isolated Cu adatom on Al(111) with 25% In in the top layer / r²SCAN+rVV10 (remark: the adatom is metastable, as it's lower once it enters or rearranges the surface; the added element's arrangement is assumed) / energy change on exchange with a surface atom -0.724 eV
a single Mg adatom on Ag(100) / r²SCAN+rVV10 / energy change on exchange with a surface atom -0.030 eV
a single Ir adatom on Cu(110) under 3% of biaxial compression / r²SCAN+rVV10 (remark: the adatom is metastable, as it's lower once it enters or rearranges the surface; the adatom is partly embedded, or the surface buckles under it) / energy change on exchange with a surface atom -0.315 eV